Simulation summary

Hf₂ZrAl (P4/mmm) by r²SCAN -> resistivity times mean free path along worst axis 14.9 ×10⁻¹⁶ Ω m²